Computed values

Calculations on the reaction [C4H4N]* + Hf(NMe2)4 → NMe2* + [C4H4N]Hf(NMe2)3 (Hf(NMe2)4 = tetrakis(dimethylamido)hafnium) at a full inhibitor layer of pyrrole (bound by pyrrole + OH* → C4H4N* + H2O; 3.3 per nm²), less one molecule per cell, on OH-terminated amorphous HfO2 (6.7 OH nm⁻²) (supercell area 1.19 nm², p_gas = 10 Pa) with transition-state theory on optB88-vdW//r2SCAN+rVV10 (remark: not checked against measurements; from a constrained structure, not a true saddle; one patch of a glass that a learned potential made; the products lie above the transition state; with estimated vibrations) yield a lg(k/s⁻¹) for the reaction starting from the adsorbed state, 250 °C of -0.6.

Calculations on an unsupported 6-cation-layer Hf0.5Zr0.5O2 (010) slab cleaved from the centrosymmetric orthorhombic Pbcn phase (4.9 x 5.7 x 5.2 Å reference cell for hkl, interleaved Hf and Zr planes, top and bottom surfaces each with 1 H2O adsorbed per 26 Å² cell) with one-shot HSE06 on r2SCAN+rVV10 orbitals and geometries (remark: the same calculation in r2SCAN+rVV10 missed its lab check; it may have no barrier to the lower form; only metastable) yield a γ_surf (mean of both faces, relative to the crystal and free H2O at 0 K) of 0.57 J/m^2 and an integral adsorption energy per H2O, starting from the uncovered film (negative for exothermic uptake) of -1.212 eV.